Relaxed structures from a DFT study of Ag on Hf's site in HfZrO4 (P-1)

They can include metastable forms and reference structures, such as a clean host or a free molecule. Learned potentials proposed many of the starting structures, and made any amorphous part.

A periodic cell (AgHf23O96Zr24, charge +1), relaxed in r2SCAN with forces of up to 0.13 eV/Å left:
144
Lattice="4.2063 -10.4216 -5.2528 -4.2767 -10.3946 5.2606 -6.9153 -0.0147 -10.4522" pbc="T T T"
Zr -3.586 -10.63 -14.247
O -2.389 -9.093 -12.948
O -4.288 -11.285 -12.269
O -4.322 -6.113 -12.28
Zr -0.989 -10.309 -11.857
Hf -3.202 -12.833 -11.553
Hf -3.164 -7.582 -11.513
O -4.839 -8.698 -11.252
O -4.877 -13.917 -11.25
O -6.718 -11.691 -10.56
O -6.698 -6.51 -10.567
O -6.684 -1.372 -10.58
O -1.613 -11.724 -10.547
O -2.067 -9.161 -10.319
O -3.922 -12.16 -9.652
O -3.901 -6.94 -9.653
Hf -5.646 -13.228 -9.354
Hf -5.622 -8.032 -9.367
Hf -0.493 -8.027 -9.386
Hf -5.598 -2.833 -9.375
Zr -7.884 -15.852 -8.975
Zr -2.726 -15.812 -8.918
Zr -2.729 -10.654 -8.906
Zr -7.864 -10.638 -8.904
Zr -7.845 -5.447 -8.933
Zr -2.686 -5.426 -8.934
Ag -5.381 -18.354 -8.815
O 0.665 -9.556 -8.712
O -4.438 -9.537 -8.652
O -4.414 -4.323 -8.651
O -4.458 -14.735 -8.64
O -1.13 -11.795 -7.959
O -1.115 -6.576 -7.969
O -6.18 -1.325 -7.962
O -6.32 -16.895 -7.865
O -6.274 -11.751 -7.945
O -6.234 -6.547 -7.947
O -6.764 -14.257 -7.711
O -1.628 -14.281 -7.719
O -1.615 -9.064 -7.726
O -6.731 -9.035 -7.711
O -6.738 -3.84 -7.718
O -8.637 -11.392 -7.062
O 1.685 -11.318 -7.078
O -3.473 -16.506 -7.032
O -3.427 -11.296 -7.007
O -8.596 -6.195 -7.018
O -3.411 -6.068 -7.017
Zr -0.028 -10.192 -6.758
Zr -5.132 -4.961 -6.751
Zr -5.178 -15.365 -6.714
Zr -5.141 -10.181 -6.75
Hf -2.303 -18.023 -6.333
Hf -7.421 -12.813 -6.315
Hf -2.237 -12.808 -6.301
Hf -7.295 -7.558 -6.31
Hf -2.236 -7.594 -6.32
O -4.054 -19.1 -6.111
O 1.136 -8.677 -6.06
O -3.965 -3.426 -6.054
O -9.105 -13.918 -5.981
O -3.962 -13.874 -6.019
O -3.957 -8.654 -6.041
O -8.821 -9.032 -5.855
O -0.727 -16.912 -5.357
O -5.85 -16.893 -5.304
O -5.81 -11.7 -5.342
O -0.683 -11.692 -5.34
O -5.813 -6.476 -5.339
O -0.68 -6.475 -5.345
O -6.294 -14.332 -5.091
O -1.171 -14.347 -5.107
O -6.225 -9.141 -5.115
O -1.173 -9.133 -5.113
O -6.26 -3.921 -5.094
O -1.164 -3.902 -5.136
O -8.829 -9.511 -4.49
O -3.03 -1.694 -4.494
O -3.051 -17.379 -4.446
O -3.009 -12.151 -4.414
O -8.14 -12.133 -4.416
O 2.114 -12.145 -4.446
O -8.068 -6.95 -4.411
O 2.099 -6.953 -4.446
O -2.998 -6.932 -4.425
Hf 0.41 -8.033 -4.153
Hf -4.708 -13.249 -4.131
Hf 0.399 -13.24 -4.135
Hf -4.695 -8.009 -4.129
Hf -4.694 -2.83 -4.115
Zr -6.844 -10.671 -3.783
Zr -1.843 -15.866 -3.703
Zr -1.811 -10.635 -3.707
Zr -1.795 -5.424 -3.716
O -3.571 -14.758 -3.429
O 1.576 -14.74 -3.428
O -3.553 -9.522 -3.419
O 1.605 -9.528 -3.439
O -3.526 -4.319 -3.424
O -0.257 -16.985 -2.751
O -5.377 -11.763 -2.742
O -0.229 -11.772 -2.725
O -5.357 -6.565 -2.714
O -0.226 -6.566 -2.734
O -0.782 -19.472 -2.57
O -0.746 -14.268 -2.493
O -5.871 -14.243 -2.479
O -5.898 -9.065 -2.518
O -0.713 -9.066 -2.495
O -0.712 -3.848 -2.509
O -7.73 -11.191 -1.908
O -2.579 -16.511 -1.809
O -2.558 -11.293 -1.813
O -2.536 -6.1 -1.807
Zr -4.277 -15.394 -1.5
Zr 0.811 -15.412 -1.507
Zr -4.266 -10.176 -1.512
Zr 0.874 -10.194 -1.523
Zr -4.253 -5.002 -1.494
Zr 0.873 -4.989 -1.532
Hf -1.365 -18.025 -1.055
Hf -6.526 -12.769 -1.093
Hf -1.369 -12.785 -1.085
Hf -1.35 -7.597 -1.086
Hf -1.367 -2.413 -1.089
O -3.091 -13.872 -0.792
O -3.05 -8.712 -0.758
O -3.064 -3.483 -0.783
O 0.059 -16.792 -0.163
O -4.966 -11.672 -0.122
O -0.417 -19.65 -0.039
O -0.3 -14.277 0.133
O -5.408 -9.121 0.098
O -0.259 -9.125 0.122
O -0.254 -3.948 0.113
O -2.176 -12.069 0.774
O -2.126 -6.911 0.781
Hf -3.853 -13.214 1.085
Hf -3.834 -8.01 1.103
Zr -6.088 -10.605 1.519
O -2.682 -14.708 1.808
O -2.59 -9.397 1.969
O -4.495 -11.746 2.503
Zr -3.49 -10.247 3.718

A periodic cell (AgHf23O96Zr24, charge -3), relaxed in r2SCAN:
144
Lattice="4.2063 -10.4216 -5.2528 -4.2767 -10.3946 5.2606 -6.9153 -0.0147 -10.4522" pbc="T T T"
Zr -3.54 -10.584 -14.189
O -2.652 -9.2 -12.798
O -4.364 -11.34 -12.266
O -4.416 -6.163 -12.263
Zr -0.907 -10.184 -12.032
Hf -3.154 -12.8 -11.561
Hf -3.134 -7.615 -11.546
O -4.871 -13.88 -11.249
O -4.885 -8.683 -11.242
O -6.719 -11.669 -10.556
O -1.574 -11.697 -10.586
O -6.715 -6.492 -10.553
O -6.625 -1.317 -10.554
O -2.02 -9.124 -10.304
O -3.893 -12.144 -9.651
O -3.89 -6.954 -9.644
Hf -5.615 -8.033 -9.357
Hf -0.461 -8.03 -9.376
Hf -5.583 -2.83 -9.361
Ag -5.645 -18.354 -9.295
Hf -5.621 -13.224 -9.347
Zr -2.708 -15.84 -8.953
Zr -7.852 -15.864 -8.909
Zr -7.852 -10.629 -8.919
Zr -2.69 -10.631 -8.949
Zr -7.83 -5.433 -8.914
Zr -2.677 -5.448 -8.939
O 0.701 -9.56 -8.69
O -4.411 -9.529 -8.657
O -4.418 -4.364 -8.665
O -4.462 -14.739 -8.648
O -1.109 -11.757 -7.973
O -6.237 -11.749 -7.95
O -1.086 -6.576 -7.95
O -6.249 -6.568 -7.948
O -6.225 -1.399 -7.939
O -6.395 -16.822 -7.757
O -6.769 -14.213 -7.711
O -1.591 -14.226 -7.716
O -6.709 -9.069 -7.74
O -1.594 -9.056 -7.715
O -6.726 -3.865 -7.711
O -3.43 -16.464 -7.003
O -8.563 -11.309 -7.011
O -3.41 -11.278 -7.019
O 1.714 -11.277 -7.04
O -3.379 -6.082 -7.019
O -8.55 -6.043 -7.004
Zr -0.014 -10.183 -6.753
Zr -5.198 -15.413 -6.738
Zr -5.158 -10.186 -6.74
Zr -5.131 -4.991 -6.735
Hf -2.283 -17.994 -6.333
Hf -7.394 -12.794 -6.295
Hf -2.26 -12.794 -6.31
O -9.062 -8.687 -6.282
Hf -7.415 -7.593 -6.29
Hf -2.231 -7.601 -6.305
O 1.112 -8.627 -6.078
O -3.995 -19.061 -6.032
O -9.111 -13.892 -6.007
O -3.972 -13.852 -6.026
O -3.94 -8.679 -6.03
O -3.927 -3.474 -6.025
O -0.709 -16.889 -5.358
O -5.649 -6.467 -5.358
O -5.818 -16.903 -5.267
O -5.811 -11.7 -5.341
O -0.685 -11.682 -5.345
O -0.674 -6.477 -5.34
O -6.29 -14.355 -5.097
O -1.155 -14.328 -5.107
O -6.267 -9.139 -5.118
O -1.161 -9.138 -5.103
O -6.26 -3.91 -5.103
O -1.119 -3.934 -5.109
O -7.893 -6.903 -4.45
O -3.012 -17.357 -4.416
O -8.099 -12.229 -4.373
O -3.002 -12.149 -4.402
O 2.136 -12.131 -4.44
O -2.969 -6.965 -4.394
O 2.108 -6.957 -4.432
O -2.953 -1.764 -4.394
Hf -4.733 -13.221 -4.136
Hf 0.425 -13.205 -4.15
Hf -4.73 -8.004 -4.145
Hf 0.419 -8.023 -4.146
Hf -4.691 -2.803 -4.133
Zr -1.824 -15.84 -3.704
Zr -6.972 -10.629 -3.669
Zr -1.819 -10.625 -3.699
Zr -1.8 -5.425 -3.702
O 1.563 -14.73 -3.461
O 1.564 -9.547 -3.452
O -3.561 -14.733 -3.427
O -8.684 -9.753 -3.387
O -3.553 -9.538 -3.433
O -3.531 -4.334 -3.429
O -0.247 -16.964 -2.763
O -5.331 -11.777 -2.699
O -0.24 -11.766 -2.729
O -0.238 -6.567 -2.73
O -5.326 -6.546 -2.705
O -0.766 -19.435 -2.567
O -5.864 -14.26 -2.475
O -0.742 -14.246 -2.489
O -0.729 -9.051 -2.489
O -5.853 -9.035 -2.495
O -0.711 -3.841 -2.492
O -2.57 -16.487 -1.806
O -2.532 -11.263 -1.769
O -2.512 -6.05 -1.767
O -7.619 -11.288 -1.701
Zr -4.27 -15.391 -1.501
Zr 0.832 -15.37 -1.509
Zr -4.277 -10.177 -1.515
Zr 0.879 -10.185 -1.526
Zr -4.246 -4.96 -1.496
Zr 0.874 -4.986 -1.519
Hf -1.364 -18.008 -1.065
Hf -6.48 -12.797 -1.052
Hf -1.361 -12.788 -1.066
Hf -1.356 -7.589 -1.078
Hf -1.314 -2.359 -1.067
O -3.088 -13.861 -0.793
O -3.093 -8.633 -0.831
O -3.047 -3.434 -0.802
O 0.016 -16.727 -0.194
O -4.917 -11.677 -0.083
O -0.516 -19.651 -0.039
O -0.282 -14.258 0.148
O -5.406 -9.124 0.104
O -0.285 -9.113 0.121
O -0.25 -3.922 0.125
O -2.115 -12.157 0.826
O -2.106 -6.951 0.831
Hf -3.834 -13.215 1.122
Hf -3.834 -8.017 1.093
Zr -6.042 -10.615 1.545
O -2.711 -9.596 1.715
O -2.679 -14.728 1.82
O -4.479 -11.757 2.53
Zr -3.386 -10.132 3.741

A periodic cell (AgHf23O96Zr24, charge -1), relaxed in r2SCAN with forces of up to 0.10 eV/Å left:
144
Lattice="4.2063 -10.4216 -5.2528 -4.2767 -10.3946 5.2606 -6.9153 -0.0147 -10.4522" pbc="T T T"
Zr -3.564 -10.62 -14.237
O -2.477 -9.048 -12.935
O -4.29 -11.267 -12.253
O -4.32 -6.098 -12.266
Zr -0.885 -10.271 -11.975
Hf -3.159 -12.807 -11.557
Hf -3.159 -7.576 -11.517
O -4.878 -13.861 -11.269
O -4.849 -8.677 -11.257
O -6.707 -11.68 -10.562
O -1.565 -11.719 -10.578
O -6.692 -6.497 -10.565
O -6.64 -1.33 -10.562
O -2.031 -9.157 -10.346
O -3.89 -12.158 -9.648
O -3.888 -6.955 -9.639
Hf -5.622 -13.224 -9.36
Hf -5.62 -8.032 -9.353
Hf -0.469 -8.038 -9.391
Hf -5.582 -2.829 -9.363
Zr -7.872 -15.843 -8.976
Zr -2.709 -15.835 -8.927
Zr -7.855 -10.641 -8.92
Zr -2.699 -10.642 -8.939
Zr -7.824 -5.438 -8.914
Zr -2.684 -5.435 -8.928
Ag -5.35 -18.393 -8.723
O -4.451 -14.753 -8.663
O 0.688 -9.563 -8.7
O -4.424 -9.539 -8.659
O -4.422 -4.357 -8.652
O -1.118 -11.786 -7.967
O -1.106 -6.583 -7.967
O -6.325 -16.854 -7.899
O -6.238 -11.765 -7.95
O -6.244 -6.574 -7.947
O -6.213 -1.367 -7.94
O -1.624 -14.273 -7.726
O -6.754 -14.245 -7.707
O -6.731 -9.065 -7.728
O -1.607 -9.066 -7.733
O -6.721 -3.852 -7.711
O -3.453 -16.491 -7.015
O -8.558 -11.305 -7.004
O -3.414 -11.286 -7.014
O 1.707 -11.292 -7.047
O -3.412 -6.092 -7.012
O -8.525 -6.04 -6.967
Zr -0.012 -10.185 -6.756
Zr -5.172 -15.367 -6.722
Zr -5.157 -10.193 -6.747
Zr -5.156 -5.004 -6.733
Hf -2.273 -18.01 -6.321
Hf -7.4 -12.8 -6.302
Hf -2.24 -12.798 -6.311
Hf -7.451 -7.643 -6.297
Hf -2.241 -7.606 -6.313
O -9.098 -8.679 -6.193
O -4.001 -19.09 -6.062
O 1.132 -8.651 -6.066
O -9.106 -13.892 -6
O -3.963 -13.863 -6.028
O -3.968 -8.668 -6.033
O -3.94 -3.486 -6.027
O -5.838 -16.894 -5.314
O -0.709 -16.899 -5.347
O -5.801 -11.706 -5.334
O -0.68 -11.688 -5.345
O -5.826 -6.487 -5.312
O -0.685 -6.49 -5.344
O -6.283 -14.344 -5.089
O -1.159 -14.341 -5.11
O -6.28 -9.162 -5.114
O -1.172 -9.141 -5.113
O -6.262 -3.925 -5.095
O -1.126 -3.936 -5.112
O -3.028 -17.366 -4.428
O -8.097 -12.21 -4.375
O -2.996 -12.158 -4.409
O 2.134 -12.142 -4.441
O -3.004 -6.951 -4.409
O 2.104 -6.953 -4.43
O -2.967 -1.757 -4.417
O -8.027 -7.042 -4.327
Hf 0.416 -8.034 -4.154
Hf -4.714 -13.235 -4.123
Hf 0.415 -13.225 -4.146
Hf -4.731 -8.021 -4.138
Hf -4.685 -2.825 -4.128
Zr -1.824 -15.857 -3.692
Zr -6.901 -10.664 -3.707
Zr -1.812 -10.631 -3.702
Zr -1.795 -5.436 -3.705
O 1.571 -14.742 -3.456
O -8.709 -9.746 -3.485
O -3.561 -14.752 -3.429
O -3.558 -9.542 -3.432
O 1.584 -9.544 -3.449
O -3.529 -4.34 -3.418
O -0.232 -16.971 -2.749
O -5.338 -11.783 -2.708
O -0.222 -11.767 -2.726
O -5.338 -6.562 -2.699
O -0.222 -6.57 -2.73
O -0.761 -19.448 -2.549
O -5.859 -14.269 -2.47
O -0.739 -14.254 -2.496
O -5.863 -9.057 -2.495
O -0.721 -9.057 -2.495
O -0.708 -3.853 -2.493
O -2.557 -16.506 -1.798
O -7.635 -11.297 -1.754
O -2.532 -11.271 -1.781
O -2.512 -6.072 -1.774
Zr -4.257 -15.409 -1.497
Zr 0.836 -15.387 -1.508
Zr -4.264 -10.18 -1.503
Zr 0.881 -10.185 -1.528
Zr -4.239 -4.977 -1.489
Zr 0.878 -4.982 -1.524
Hf -1.362 -12.793 -1.077
Hf -1.344 -7.596 -1.077
Hf -1.319 -2.378 -1.084
Hf -1.332 -18.025 -1.042
Hf -6.486 -12.817 -1.048
O -3.088 -13.868 -0.8
O -3.079 -8.648 -0.815
O -3.049 -3.451 -0.797
O 0.055 -16.76 -0.17
O -4.928 -11.683 -0.091
O -0.472 -19.641 0.002
O -0.281 -14.268 0.133
O -5.401 -9.125 0.111
O -0.258 -9.122 0.117
O -0.242 -3.932 0.123
O -2.116 -12.155 0.816
O -2.091 -6.955 0.834
Hf -3.837 -13.214 1.114
Hf -3.824 -8.024 1.105
Zr -6.043 -10.618 1.549
O -2.687 -9.577 1.749
O -2.684 -14.73 1.812
O -4.483 -11.765 2.524
Zr -3.382 -10.131 3.761

A periodic cell (AgHf23O96Zr24, charge -2, atomic moments summing to 0.9 μB), relaxed in r2SCAN:
144
Lattice="4.2063 -10.4216 -5.2528 -4.2767 -10.3946 5.2606 -6.9153 -0.0147 -10.4522" pbc="T T T"
Zr -3.554 -10.6 -14.211
O -2.574 -9.115 -12.891
O -4.326 -11.298 -12.254
O -4.378 -6.125 -12.256
Zr -0.897 -10.226 -12.012
Hf -3.157 -12.804 -11.559
Hf -3.149 -7.593 -11.539
O -4.876 -13.87 -11.26
O -4.869 -8.677 -11.252
O -6.715 -11.677 -10.559
O -1.569 -11.705 -10.586
O -6.708 -6.493 -10.559
O -6.638 -1.317 -10.555
O -2.029 -9.142 -10.336
O -3.892 -12.155 -9.648
O -3.889 -6.957 -9.642
Hf -5.625 -13.224 -9.355
Hf -5.618 -8.032 -9.357
Hf -0.469 -8.034 -9.387
Hf -5.584 -2.829 -9.363
Ag -5.442 -18.363 -8.937
Zr -7.867 -15.847 -8.937
Zr -2.708 -15.836 -8.943
Zr -7.853 -10.634 -8.916
Zr -2.697 -10.637 -8.948
Zr -7.829 -5.434 -8.915
Zr -2.682 -5.443 -8.934
O -4.459 -14.747 -8.656
O 0.692 -9.558 -8.693
O -4.42 -9.535 -8.659
O -4.423 -4.363 -8.66
O -6.238 -11.754 -7.95
O -1.116 -11.771 -7.97
O -1.098 -6.58 -7.96
O -6.246 -6.57 -7.949
O -6.224 -1.385 -7.939
O -6.38 -16.824 -7.819
O -1.613 -14.251 -7.722
O -6.763 -14.222 -7.707
O -6.724 -9.064 -7.732
O -1.603 -9.062 -7.728
O -6.724 -3.859 -7.711
O -3.447 -16.482 -7.016
O -8.56 -11.299 -7.001
O -3.414 -11.281 -7.017
O 1.708 -11.284 -7.04
O -3.399 -6.088 -7.016
O -8.538 -6.042 -6.991
Zr -0.014 -10.182 -6.753
Zr -5.187 -15.388 -6.73
Zr -5.161 -10.189 -6.743
Zr -5.145 -4.996 -6.736
Hf -2.282 -18.002 -6.327
Hf -7.401 -12.795 -6.298
Hf -2.252 -12.796 -6.31
Hf -7.43 -7.613 -6.297
Hf -2.237 -7.602 -6.311
O -9.078 -8.678 -6.201
O 1.129 -8.642 -6.065
O -4 -19.076 -6.048
O -9.115 -13.886 -6.006
O -3.969 -13.86 -6.027
O -3.956 -8.673 -6.031
O -3.935 -3.481 -6.024
O -5.83 -16.898 -5.293
O -0.713 -16.894 -5.349
O -5.807 -11.702 -5.335
O -0.686 -11.684 -5.345
O -5.746 -6.475 -5.335
O -0.682 -6.485 -5.343
O -6.287 -14.35 -5.094
O -1.16 -14.335 -5.106
O -6.276 -9.149 -5.111
O -1.169 -9.138 -5.11
O -6.262 -3.918 -5.097
O -1.124 -3.934 -5.11
O -3.024 -17.359 -4.423
O -8.092 -12.233 -4.369
O -3.002 -12.152 -4.406
O 2.132 -12.135 -4.438
O -2.99 -6.955 -4.404
O 2.104 -6.952 -4.425
O -7.978 -6.95 -4.412
O -2.959 -1.76 -4.402
Hf -4.724 -13.229 -4.128
Hf 0.418 -13.214 -4.145
Hf -4.731 -8.015 -4.14
Hf 0.415 -8.028 -4.148
Hf -4.689 -2.811 -4.131
Zr -1.827 -15.847 -3.693
Zr -6.937 -10.652 -3.688
Zr -1.815 -10.629 -3.7
Zr -1.799 -5.429 -3.705
O 1.564 -14.736 -3.456
O 1.569 -9.548 -3.451
O -3.562 -14.742 -3.426
O -8.695 -9.78 -3.437
O -3.556 -9.538 -3.43
O -3.533 -4.335 -3.422
O -0.239 -16.965 -2.747
O -5.336 -11.781 -2.701
O -0.233 -11.766 -2.725
O -5.335 -6.554 -2.704
O -0.235 -6.566 -2.729
O -0.763 -19.441 -2.546
O -5.862 -14.266 -2.472
O -0.741 -14.251 -2.49
O -0.73 -9.053 -2.492
O -5.856 -9.046 -2.491
O -0.718 -3.844 -2.492
O -2.559 -16.495 -1.795
O -2.534 -11.268 -1.776
O -2.518 -6.064 -1.773
O -7.627 -11.293 -1.723
Zr -4.263 -15.401 -1.497
Zr 0.833 -15.382 -1.503
Zr -4.271 -10.179 -1.505
Zr 0.876 -10.182 -1.525
Zr -4.246 -4.967 -1.492
Zr 0.869 -4.98 -1.52
Hf -1.364 -12.791 -1.07
Hf -1.351 -7.592 -1.076
Hf -1.319 -2.367 -1.073
Hf -1.34 -18.014 -1.041
Hf -6.484 -12.807 -1.048
O -3.092 -13.863 -0.795
O -3.087 -8.644 -0.816
O -3.051 -3.443 -0.797
O 0.055 -16.757 -0.161
O -4.925 -11.678 -0.084
O -0.471 -19.629 0.001
O -0.286 -14.269 0.14
O -5.404 -9.122 0.114
O -0.274 -9.118 0.12
O -0.25 -3.925 0.125
O -2.118 -12.15 0.823
O -2.104 -6.949 0.831
Hf -3.838 -13.212 1.121
Hf -3.831 -8.019 1.105
Zr -6.044 -10.614 1.552
O -2.693 -9.573 1.748
O -2.687 -14.725 1.819
O -4.482 -11.758 2.53
Zr -3.379 -10.122 3.763

A periodic cell (AgHf23O96Zr24, atomic moments summing to 0.9 μB), relaxed in r2SCAN:
144
Lattice="4.2063 -10.4216 -5.2528 -4.2767 -10.3946 5.2606 -6.9153 -0.0147 -10.4522" pbc="T T T"
Zr -3.574 -10.621 -14.136
O -2.632 -9.233 -12.802
O -4.369 -11.35 -12.26
O -4.284 -6.107 -12.266
Zr -0.946 -10.181 -11.995
Hf -3.156 -12.814 -11.551
Hf -3.139 -7.666 -11.57
O -4.869 -13.898 -11.253
O -4.89 -8.687 -11.258
O -6.81 -16.803 -10.632
O -6.726 -11.701 -10.556
O -1.594 -11.697 -10.577
O -6.7 -6.498 -10.563
O -6.69 -1.277 -10.553
O -2.034 -9.134 -10.303
O -3.89 -6.971 -9.655
Ag -5.548 -18.324 -9.58
O -3.908 -12.171 -9.641
Hf -5.634 -13.24 -9.362
Hf -5.606 -8.042 -9.374
Hf -0.473 -8.035 -9.377
Hf -5.593 -2.831 -9.362
Zr -2.7 -5.452 -8.962
Zr -7.864 -15.865 -8.936
Zr -2.702 -15.802 -8.91
Zr -7.85 -10.645 -8.919
Zr -2.708 -10.647 -8.939
Zr -7.824 -5.436 -8.929
O -4.469 -14.778 -8.669
O -4.445 -9.557 -8.657
O 0.694 -9.544 -8.669
O -4.426 -4.345 -8.666
O -6.305 -17.077 -7.988
O -1.126 -11.782 -7.961
O -6.227 -6.571 -7.952
O -1.116 -6.569 -7.978
O -6.271 -11.785 -7.944
O -6.233 -1.405 -7.94
O -6.76 -14.291 -7.715
O -1.635 -14.266 -7.731
O -6.742 -9.064 -7.717
O -1.61 -9.066 -7.714
O -6.733 -3.875 -7.707
O -3.441 -16.487 -7.019
O -8.574 -11.29 -6.994
O -3.429 -11.294 -7.014
O 1.7 -11.3 -7.046
O -8.55 -6.102 -7.005
O -3.415 -6.088 -7.028
Zr -0.03 -10.198 -6.75
Zr -5.184 -15.418 -6.74
Zr -5.156 -10.202 -6.734
Zr -5.129 -4.972 -6.743
Hf -2.287 -18.012 -6.314
Hf -7.399 -12.815 -6.298
Hf -2.268 -12.808 -6.305
Hf -7.306 -7.577 -6.337
Hf -2.248 -7.601 -6.316
O -3.999 -19.081 -6.016
O -9.123 -13.877 -6.015
O -3.993 -13.889 -6.037
O -9.048 -8.699 -6.041
O -3.97 -8.672 -6.029
O 1.168 -8.688 -6.043
O -3.947 -3.46 -6.036
O -0.71 -16.898 -5.351
O -0.684 -6.488 -5.353
O -5.851 -16.905 -5.346
O -5.831 -11.696 -5.333
O -0.698 -11.695 -5.344
O -5.8 -6.474 -5.329
O -6.31 -14.345 -5.102
O -1.171 -14.338 -5.121
O -6.277 -9.133 -5.106
O -1.158 -9.137 -5.111
O -6.26 -3.92 -5.095
O -1.145 -3.928 -5.121
O 2.11 -6.943 -4.454
O -3.034 -17.349 -4.42
O -8.142 -12.171 -4.401
O -3.025 -12.155 -4.418
O 2.12 -12.146 -4.433
O -8.004 -6.976 -4.408
O -3.001 -6.946 -4.415
O -2.983 -1.731 -4.43
Hf 0.406 -13.213 -4.151
Hf -4.749 -13.228 -4.129
Hf -4.717 -8.023 -4.121
Hf 0.41 -8.031 -4.144
Hf -4.692 -2.803 -4.134
Zr -1.842 -15.833 -3.715
Zr -6.969 -10.624 -3.695
Zr -1.827 -10.636 -3.705
Zr -1.802 -5.428 -3.709
O 1.572 -14.739 -3.458
O -3.575 -14.733 -3.425
O -8.715 -9.587 -3.397
O -3.552 -9.533 -3.421
O 1.577 -9.539 -3.436
O -3.536 -4.326 -3.426
O -0.265 -16.972 -2.752
O -5.369 -11.76 -2.716
O -0.249 -11.767 -2.73
O -5.341 -6.553 -2.711
O -0.219 -6.566 -2.733
O -0.763 -19.469 -2.475
O -0.741 -14.251 -2.503
O -5.881 -14.249 -2.48
O -0.733 -9.058 -2.494
O -5.856 -9.045 -2.478
O -0.703 -3.849 -2.496
O -2.576 -16.484 -1.799
O -7.682 -11.278 -1.786
O -2.549 -11.281 -1.784
O -2.52 -6.076 -1.785
Zr -4.3 -15.382 -1.505
Zr 0.848 -15.361 -1.544
Zr -4.277 -10.182 -1.501
Zr 0.85 -10.199 -1.523
Zr -4.245 -4.982 -1.499
Zr 0.888 -4.992 -1.53
Hf -1.408 -17.983 -1.086
Hf -6.507 -12.777 -1.073
Hf -1.379 -12.797 -1.077
Hf -1.355 -7.596 -1.08
Hf -1.343 -2.386 -1.068
O -3.099 -13.869 -0.79
O -3.078 -8.667 -0.787
O -3.059 -3.455 -0.798
O -4.938 -11.678 -0.088
O -0.282 -19.482 0.14
O -0.292 -14.303 0.121
O -5.398 -9.119 0.147
O -0.282 -9.132 0.126
O -0.243 -3.922 0.118
O -2.141 -12.132 0.822
O -2.107 -6.939 0.819
Hf -3.85 -13.224 1.11
Hf -3.828 -8.008 1.111
Zr -6.066 -10.617 1.552
O -2.677 -14.734 1.813
O -2.654 -9.509 1.848
O -4.473 -11.751 2.534
Zr -3.408 -10.205 3.745

A periodic cell (AgHf11O48Zr12, charge +1), relaxed in HSE06 with forces of up to 0.56 eV/Å left:
72
Lattice="-6.0065 5.1987 -5.2178 -6.0416 -5.2094 -5.2139 -3.3502 0.0228 10.493" pbc="T T T"
O -8.615 -0.766 -7.171
Zr -10.317 0.102 -6.562
Hf -7.355 -2.396 -6.284
Hf -7.38 2.79 -6.295
O -9.12 1.716 -6.066
O -6.417 -4.017 -5.258
O -10.969 -1.285 -5.257
O -6.263 1.314 -5.088
O -11.397 1.261 -5.015
O -8.197 -1.656 -4.473
O -8.11 3.504 -4.428
Hf -9.841 -2.82 -4.089
Hf -9.811 2.399 -4.104
Zr -6.925 -0.232 -3.748
Ag -4.423 -2.727 -3.557
Zr -12.097 -0.222 -3.583
O -8.622 0.896 -3.405
O -10.506 -1.341 -2.679
O -5.289 3.905 -2.705
O -5.349 -1.273 -2.65
O -5.673 -3.865 -2.46
O -5.809 1.368 -2.474
O -10.914 1.36 -2.428
O -12.874 -0.992 -1.793
O -7.67 -0.936 -1.842
O -2.533 -0.87 -1.8
O -7.616 4.326 -1.835
Zr -9.334 0.216 -1.51
Zr -4.228 0.265 -1.472
Zr -14.615 0.168 -1.439
Hf -6.487 2.815 -1.072
Hf -6.469 -2.359 -1.017
O -8.157 1.716 -0.757
O -3.098 1.8 -0.801
O -8.112 -3.55 -0.699
O -13.04 1.371 -0.545
O -10.011 -1.286 -0.094
O -4.905 -1.259 -0.063
O -10.425 1.257 0.163
O -5.378 1.283 0.168
O -12.325 -1.72 0.839
O -7.248 -1.665 0.794
O -13.035 0.934 0.817
O -7.262 3.563 0.794
Hf -8.923 -2.835 1.134
Hf -8.907 2.393 1.145
Zr -11.052 -0.266 1.489
Zr -0.866 -0.187 1.464
Zr -6.033 -0.212 1.573
O -2.559 0.945 1.85
O -7.722 0.918 1.887
O -7.683 -4.173 2.061
O -9.596 -1.35 2.504
O -4.441 -1.334 2.539
O -9.582 3.878 2.557
O -10.089 -3.848 2.722
O -10.086 1.346 2.764
O -4.902 1.332 2.771
O -6.813 -0.987 3.442
Zr -3.306 0.231 3.722
Zr -8.491 0.228 3.78
Hf -5.508 -2.355 4.183
Hf -5.583 2.801 4.171
O -7.255 1.664 4.523
O -4.024 -1.265 5.141
O -9.28 -1.152 5.089
O -9.124 3.903 5.176
O -4.431 1.272 5.361
O -6.305 -1.722 6.076
Hf -8.03 2.411 6.379
Zr -5.154 -0.163 6.8
O -6.853 0.907 7.11
